Compound  Symmetry  Theory  Result
TiAuAl  F-43m  PBEsol  lowest optical phonon at the zone centre (negative if imaginary) 227.8 cm⁻¹; birefringence (extraordinary less ordinary index) 0.000
CaSnZn₂  Fm3̄m  PET-MAD-S 1.6 (machine-learned potential)  volume 21.2 Å³/atom